DFT results

PBE+D3(BJ) gives Cd at the Au position (CdAu) in I-AuBr (25% Cd substitution) a calculated widest gap near the Fermi level of 0.221 eV and a calculated gap between filled and empty levels of 0.000 eV.
r2SCAN meta-GGA predicts that Pb at the Al position (PbAl) (site 1 of 2) in Al2O6TiY in R3 (25% Pb substitution) (remark: doubtful: the cells may differ in a second way, such as a distortion that only some of them made, so their differences needn't come from the stated change) has a mean distance from the doped site to its 6 nearest neighbours of 2.611 Å.
DFT-LDA predicts that an ultrathin sheet of BN in P-6m2 (4L) has a hole mass (harmonic mean over directions) of 0.890 m_e.
revPBE gives an ultrathin sheet of SSeZr in P-3m1 (3L) (remark: doubtful) an ionization potential of 5.89 eV.
r2SCAN+rVV10 predicts that a CdO(001) slab in Fm-3m (18.8 Å thick) has an electron affinity of 4.81 eV.
SevenNet-0 (machine-learned potential) predicts that Co5FeGa2Ti4 in Amm2 has a transverse speed of sound in a polycrystal of 2.449 km/s and an elastic Debye temperature of 350.3 K.
rev-vdW-DF2 predicts that a sheet of MnBi2P2I2 in R-3m (1 layer) has a work function of 4.90 eV.
DFT-LDA gives an ultrathin sheet of SSeW in Cm (3L) (remark: doubtful) an ionization potential of 4.85 eV.
GGA-PBE gives Cl at the O position (ClO) (next to 1 Ti) in BaO3Ti in Amm2 (8.33% Cl-doped, under +0.5% (001) epitaxial strain) a lattice constant a of 4.002 Å, a lattice constant b of 5.841 Å, a lattice constant c of 6.011 Å, a mean distance from the doped site to its nearest neighbour of 2.407 Å and a change in volume per atom of 2.653 %.
GGA-PBE gives Ge3Ir4Ni2Pd2Si5 in Pm a calculated band gap of 0.00 eV.
DFT-LDA predicts that HfMoS4 in Pm has a density of states within about 0.2 eV of the Fermi level of 0.542 states/eV per atom.
r2SCAN meta-GGA gives a neutral Li-on-Nb antisite defect (LiNb) in layered LiNbO2 (32-atom host supercell, chemical potentials taken from the elemental phases) a formation energy of 2.18 eV.
PBEsol+D3(BJ) predicts that CdZnO2 in P3m1 (remark: doubtful: it includes the strain energy of another functional's geometry) has a formation energy of -1.18 eV per atom.
r2SCAN+rVV10 predicts that a neutral vacant As site (VAs) in As2EuFe2 in I4/mmm (25-atom host supercell, chemical potentials taken from the elemental phases) (remark: doubtful: it includes the strain energy of another functional's geometry) has a formation energy of 1.77 eV.
GGA-PBEsol gives the (100) surface of Mg4PdZn in C2/m (5.0 Å film) (remark: doubtful: it includes the strain energy of another functional's geometry) a surface energy of 0.95 J/m².
EAM (force field) predicts that AuPd in P-6m2 has a volume of 15.9 Å³ per atom.